Simulation summary

At the PBEsol on rescaled r2SCAN geometries level, interstitial B in Mo3Si [Pm-3n] (another low site, B next to 5 Mo and 2 Si, 1.51 Å from the nearest ideal Mo site) (remark: not checked against measurements) shows an energy relative to the most stable r2SCAN site (B with 1 Si and 4 Mo neighbors) excluding zero-point energy of 0.03 eV. According to r2SCAN on rescaled RPBE geometries, interstitial F in Co [P63/mmc] (ferromagnetic, another low site, F next to 4 Co, 1.49 Å from the nearest ideal Co site) (remark: not checked against measurements; this functional tends to overestimate metals' moments) has a ΔE above the RPBE lowest-energy site, where F has 6 Co neighbors, excluding ZPE of -0.02 eV. According to RPBE on rescaled r2SCAN geometries, the point defect O_i in V2N (divanadium nitride) [P-31m] (other low-energy O position, neighbour shell 6 V/1 N, with host N displaced from ideal sites, 1.89 Å from the nearest ideal V site) (remark: not checked against measurements) has an energy relative to the most stable r2SCAN site (O with 6 V and 2 N neighbors) excluding zero-point energy of 0.00 eV. At the r2SCAN+rVV10 on rescaled r2SCAN geometries level, the point defect Br_i in IrSi (iridium monosilicide) [Pnma] (other low-energy position, Br in place of a host Si pushed off-site, Br neighbors Ir ×6 and Si ×2, Br offset 0.14 Å from the nearest regular Si lattice site) (remark: not checked against measurements; the lowest interstitial has a host atom off its site, which may take a high barrier to reach; the small cell strains the interstitial, raising its energy) shows a ZPE-uncorrected site energy measured from the r2SCAN-preferred bromine site (coordination of 6 Ir and 3 Si, host silicon displaced off the lattice sites) of 0.03 eV. According to RPBE on rescaled r2SCAN geometries, interstitial Br in Cu [Fm-3m] (another low site, Br next to 7 Cu, 1.57 Å from the nearest ideal Cu site) (remark: not checked against measurements; the small cell strains the interstitial, raising its energy) has an energy above the r2SCAN most stable configuration, 6-fold Cu-coordinated Br with host Cu shifted from its lattice positions, ZPE not included of 0.06 eV. According to PBEsol on rescaled r2SCAN geometries, interstitial C in NiSi [Pnma] (another low site, C next to 4 Si and 2 Ni, host Ni displaced off the lattice sites, 0.78 Å from the nearest ideal Ni site) (remark: not checked against measurements) has an energy relative to the most stable r2SCAN site (C with 3 Si and 3 Ni neighbors) excluding zero-point energy of 0.11 eV. According to r2SCAN, interstitial Br in MoN [Pnma] (another low site, Br takes a site of N and pushes that atom out, Br next to 6 Mo and 9 N, host N displaced off the lattice sites, 0.12 Å from the nearest ideal N site) (remark: not checked against measurements; the small cell strains the interstitial, raising its energy) has a ZPE-uncorrected site energy measured from the r2SCAN-preferred bromine site (coordination of 6 Mo and 8 N, host nitrogen displaced off the lattice sites) of 0.17 eV. According to PBEsol on rescaled r2SCAN geometries, the point defect He_i in VSi2 (vanadium disilicide) [P6222] (another low-energy site, He coordinated by 2 V and 2 Si, 1.50 Å from the closest ideal Si lattice site) (remark: not checked against measurements) has an energy relative to the most stable r2SCAN site (He with 1 V and 2 Si neighbors) excluding zero-point energy of 0.08 eV. At the PBEsol on rescaled r2SCAN geometries level, interstitial B in Ni2Al3 [P-3m1] (another low site, B next to 3 Ni and 4 Al, host Al displaced off the lattice sites, 1.22 Å from the nearest ideal Al site) (remark: not checked against measurements; the lowest interstitial has a host atom off its site, which may take a high barrier to reach) shows a ZPE-uncorrected site energy measured from the r2SCAN-preferred boron site (coordination of 8 Al and 3 Ni, host nickel displaced off the lattice sites) of 0.04 eV. At the r2SCAN+rVV10 on rescaled r2SCAN geometries level, the point defect Cl_i in TiAlN2 [I41/amd] (alternative low-energy site, Cl replacing and ejecting N, neighbours 3 Al + 3 Ti + 5 N, displaced N host atoms, 0.10 Å from closest ideal N position) (remark: not checked against measurements; the small cell strains the interstitial, raising its energy) shows a relative site energy vs. the most stable r2SCAN site, Cl next to 3 Al and 3 Ti and 5 N, with host N displaced off the lattice sites, ZPE not included of 0.04 eV. According to r2SCAN, interstitial F in Nb4N3 [I4/mmm] (another low site, F next to 6 Nb and 5 N, 1.90 Å from the nearest ideal Nb site) (remark: not checked against measurements; the lowest interstitial has a host atom off its site, which may take a high barrier to reach) has a ZPE-uncorrected site energy measured from the r2SCAN-preferred fluorine site (coordination of 6 Nb and 6 N, host nitrogen displaced off the lattice sites) of 0.21 eV.